compound	symmetry	system	theory	result	experiment
β-MoSi2	-	substitutional magnesium impurity at the silicon site, substituted fraction x = 1/18	r2SCAN	ΔE_sub 0.8 eV	-
Mg5IrPd4	P4/mmm	-	HSE06	mean density of states in a window of roughly ±0.4 eV centred on EF 0.230 states/eV per atom	-
ZrP2O6F2	P-3m1	-	OFR2	me* 1.10 m_0	-
HfZrSbAs	P63mc	substitutional tantalum impurity at the zirconium site, substituted fraction x = 1/8	mBEEF	mean density of states in a window of roughly ±0.4 eV centred on EF 0.296 states/eV per atom	-
NaYSSe	R3m	(11-20) facet, 8.0 Å slab	HSE06	mean nearest-neighbour distance 2.691 Å; film thickness (nucleus to nucleus) 6.446 Å; minimum interatomic distance 2.589 Å	-
InAlPSb	Pmc21	neutral aluminum vacancy, 32-atom simulation cell	LDA	calculated largest energy gap near the Fermi level 0.357 eV; calculated electronic gap between occupied and empty levels 0.000 eV	-
Al2Se3	I41md	neutral aluminum vacancy, 30-atom simulation cell	MS1	calculated largest energy gap near the Fermi level 1.648 eV; calculated electronic gap between occupied and empty levels 0.000 eV	undoped Al2Se3 (defect wurtzite, P63mc): band gap 3.1 eV (300 K)
Cd3Sn3WO12	R3	neutral cadmium antisite on the tin site, 38-atom simulation cell	r2SCAN	cell spin magnetic moment 2 μ_B; largest local spin magnetic moment μ_spin 0.395 μ_B	-